{"formula": "BaSrZnF6", "sg": "P-31c", "xc": "DFT (r2SCAN)", "V_zz(F) [×10²¹ V/m²]": 4.85, "F-site field-gradient asymmetry parameter": 0.26}
{"formula": "Mo₄ZrY", "sg": "F4̄3m, No. 216", "xc": "DFT (r2SCAN)", "V_zz(Y) [×10²¹ V/m²]": 0.00, "V_zz(Zr) [×10²¹ V/m²]": 0.00, "V_zz(Mo) [×10²¹ V/m²]": -1.10, "Mo-site field-gradient asymmetry parameter": 0.00, "Mo NQCC (absolute value) [MHz]": 0.583, "maximum molybdenum nuclear quadrupole resonance (NQR) frequency [MHz]": 0.175}
{"formula": "RhSeBr", "sg": "C2/m, No. 12", "xc": "r²SCAN+rVV10", "V_zz(Rh) [×10²¹ V/m²]": -2.40, "Rh-site field-gradient asymmetry parameter": 0.85, "V_zz(Se) [×10²¹ V/m²]": -10.1, "Se-site field-gradient asymmetry parameter": 0.68, "V_zz(Br) [×10²¹ V/m²]": 10.5, "Br-site field-gradient asymmetry parameter": 0.48}
{"formula": "VScO₂Cl₂", "sg": "Pmm2, No. 25", "xc": "r²SCAN+U+rVV10", "V_zz(Sc) [×10²¹ V/m²]": -3.28, "Sc-site field-gradient asymmetry parameter": 0.29, "Sc NQCC (absolute value) [MHz]": 17.5, "maximum scandium nuclear quadrupole resonance (NQR) frequency [MHz]": 3.71, "V_zz(V) [×10²¹ V/m²]": -6.90, "V-site field-gradient asymmetry parameter": 0.45}
{"formula": "Hf5Zr2N2", "sg": "C2/m", "xc": "DFT (r2SCAN)", "V_zz(Zr) [×10²¹ V/m²]": -4.41, "Zr-site field-gradient asymmetry parameter": 0.30, "Zr NQCC (absolute value) [MHz]": 18.8, "maximum zirconium nuclear quadrupole resonance (NQR) frequency [MHz]": 5.54, "V_zz(N) [×10²¹ V/m²]": 0.34, "N-site field-gradient asymmetry parameter": 0.62}
{"formula": "CrPbCs₂Br₆", "sg": "I4/mmm, No. 139", "xc": "r²SCAN+U+rVV10", "V_zz(Cr) [×10²¹ V/m²]": 9.90, "Cr-site field-gradient asymmetry parameter": 0.00, "Cr NQCC (absolute value) [MHz]": 35.9, "maximum chromium nuclear quadrupole resonance (NQR) frequency [MHz]": 18.0}
{"formula": "AuP", "sg": "Imma", "xc": "DFT (r2SCAN)", "V_zz(P) [×10²¹ V/m²]": -7.37, "P-site field-gradient asymmetry parameter": 0.50}
{"formula": "FeLiGe₂O₆", "sg": "C2/c, No. 15", "xc": "r²SCAN+U", "V_zz(Li) [×10²¹ V/m²]": 0.134, "Li-site field-gradient asymmetry parameter": 1, "Li NQCC (absolute value) [MHz]": 0.130, "maximum lithium nuclear quadrupole resonance (NQR) frequency [MHz]": 0.075, "V_zz(Fe) [×10²¹ V/m²]": -3.77, "Fe-site field-gradient asymmetry parameter": 0.63}
{"formula": "Co₆ScGe₄Si₂", "sg": "P6/mmm, No. 191", "xc": "DFT (r2SCAN)", "V_zz(Sc) [×10²¹ V/m²]": -1.99, "Sc-site field-gradient asymmetry parameter": 0.00, "Sc NQCC (absolute value) [MHz]": 10.6, "maximum scandium nuclear quadrupole resonance (NQR) frequency [MHz]": 2.27, "V_zz(Co) [×10²¹ V/m²]": -1.99, "Co-site field-gradient asymmetry parameter": 0.64}
{"formula": "SrY2PtO5", "sg": "P4/mbm", "xc": "DFT (r2SCAN)", "V_zz(Sr) [×10²¹ V/m²]": -2.26, "Sr-site field-gradient asymmetry parameter": 0.00, "Sr NQCC (absolute value) [MHz]": 16.6, "maximum strontium nuclear quadrupole resonance (NQR) frequency [MHz]": 2.77, "V_zz(Y) [×10²¹ V/m²]": 4.63, "Y-site field-gradient asymmetry parameter": 0.22}
{"formula": "YPd3As2", "sg": "P-3m1", "xc": "DFT (r2SCAN)", "V_zz(Y) [×10²¹ V/m²]": -0.54, "Y-site field-gradient asymmetry parameter": 0.00, "V_zz(As) [×10²¹ V/m²]": 1.21, "As-site field-gradient asymmetry parameter": 0.00, "As NQCC (absolute value) [MHz]": 9.11, "maximum arsenic nuclear quadrupole resonance (NQR) frequency [MHz]": 4.56}
{"formula": "Pt₄Ba₂GeAs₃", "sg": "P4̄m2, No. 115", "xc": "DFT (r2SCAN)", "V_zz(Ba) [×10²¹ V/m²]": 1.68, "Ba-site field-gradient asymmetry parameter": 0.33, "Ba NQCC (absolute value) [MHz]": 9.58, "maximum barium nuclear quadrupole resonance (NQR) frequency [MHz]": 4.87, "V_zz(Ge) [×10²¹ V/m²]": -10.1, "Ge-site field-gradient asymmetry parameter": 0.00}
{"formula": "Zn₄Ag₂Ba", "sg": "I4/mmm, No. 139", "xc": "DFT (r2SCAN)", "V_zz(Ba) [×10²¹ V/m²]": -2.60, "Ba-site field-gradient asymmetry parameter": 0.00, "Ba NQCC (absolute value) [MHz]": 14.8, "maximum barium nuclear quadrupole resonance (NQR) frequency [MHz]": 7.42, "V_zz(Ag) [×10²¹ V/m²]": -2.01, "Ag-site field-gradient asymmetry parameter": 0.00}
{"formula": "LaAl3O6", "sg": "C2/c", "xc": "DFT (r2SCAN)", "V_zz(La) [×10²¹ V/m²]": -25.5, "La-site field-gradient asymmetry parameter": 0.58, "La NQCC (absolute value) [MHz]": 127, "maximum lanthanum nuclear quadrupole resonance (NQR) frequency [MHz]": 26.2}
{"formula": "GaNiMn₆N₂", "sg": "Fm3̄m, No. 225", "xc": "DFT (r2SCAN)", "V_zz(N) [×10²¹ V/m²]": 0.00}
{"formula": "CsAuI2Cl", "sg": "I4/mmm", "xc": "r²SCAN+rVV10", "V_zz(Cs) [×10²¹ V/m²]": -0.88, "Cs-site field-gradient asymmetry parameter": 0.00, "Cs NQCC (absolute value) [MHz]": 0.073, "maximum cesium nuclear quadrupole resonance (NQR) frequency [MHz]": 0.016, "V_zz(I) [×10²¹ V/m²]": 82.5, "I-site field-gradient asymmetry parameter": 0.04}
{"formula": "Au₃RhMg₆", "sg": "P2₁/m, No. 11", "xc": "DFT (r2SCAN)", "V_zz(Rh) [×10²¹ V/m²]": -1.09, "Rh-site field-gradient asymmetry parameter": 0.92}
{"formula": "KRb₂AsO₄", "sg": "I4̄2m, No. 121", "xc": "DFT (r2SCAN)", "V_zz(Rb) [×10²¹ V/m²]": 13.5, "Rb-site field-gradient asymmetry parameter": 0.00, "Rb NQCC (absolute value) [MHz]": 43.6, "maximum rubidium nuclear quadrupole resonance (NQR) frequency [MHz]": 21.8, "V_zz(K) [×10²¹ V/m²]": -4.87, "K-site field-gradient asymmetry parameter": 0.00}
{"formula": "Ga₇Ca₂Ge", "sg": "P4̄m2, No. 115", "xc": "DFT (r2SCAN)", "V_zz(Ca) [×10²¹ V/m²]": 0.55, "Ca-site field-gradient asymmetry parameter": 0.42, "Ca NQCC (absolute value) [MHz]": 0.543, "maximum calcium nuclear quadrupole resonance (NQR) frequency [MHz]": 0.114, "V_zz(Ge) [×10²¹ V/m²]": -8.52, "Ge-site field-gradient asymmetry parameter": 0.00}
{"formula": "W₃CrS₈", "sg": "P6̄m2, No. 187", "xc": "r²SCAN+rVV10", "V_zz(Cr) [×10²¹ V/m²]": -5.05, "Cr-site field-gradient asymmetry parameter": 0.73, "Cr NQCC (absolute value) [MHz]": 18.3, "maximum chromium nuclear quadrupole resonance (NQR) frequency [MHz]": 9.93}
{"formula": "Cr₃Mn₃Te₈", "sg": "R3̄m, No. 166", "xc": "r²SCAN+rVV10", "V_zz(Cr) [×10²¹ V/m²]": -0.96, "Cr-site field-gradient asymmetry parameter": 0.81, "Cr NQCC (absolute value) [MHz]": 3.49, "maximum chromium nuclear quadrupole resonance (NQR) frequency [MHz]": 1.92}
{"formula": "AgRb₃S₂", "sg": "Ibam, No. 72", "xc": "r²SCAN+rVV10", "V_zz(Ag) [×10²¹ V/m²]": -21.8, "Ag-site field-gradient asymmetry parameter": 0.12, "V_zz(S) [×10²¹ V/m²]": 8.80, "S-site field-gradient asymmetry parameter": 0.06, "S NQCC (absolute value) [MHz]": 14.8, "maximum sulfur nuclear quadrupole resonance (NQR) frequency [MHz]": 7.39}
{"formula": "Sn₃Zr₅C", "sg": "P6₃/mcm, No. 193", "xc": "DFT (r2SCAN)", "V_zz(Sn) [×10²¹ V/m²]": -15.3, "Sn-site field-gradient asymmetry parameter": 0.78, "V_zz(C) [×10²¹ V/m²]": -0.77, "C-site field-gradient asymmetry parameter": 0.00}
{"formula": "Rh₅CrTi₆", "sg": "Cmmm, No. 65", "xc": "DFT (r2SCAN)", "V_zz(Cr) [×10²¹ V/m²]": 0.38, "Cr-site field-gradient asymmetry parameter": 0.86, "Cr NQCC (absolute value) [MHz]": 1.38, "maximum chromium nuclear quadrupole resonance (NQR) frequency [MHz]": 0.771}